Simulation summary

According to DFT-r2SCAN, SrYAl₂Ga₂ (Imm2) (remark: doubtful: two programs disagree under PBEsol) has a formation energy referenced to the F-43m phases of SrYAl₄ and SrYGa₄ of -12.37 meV atom⁻¹.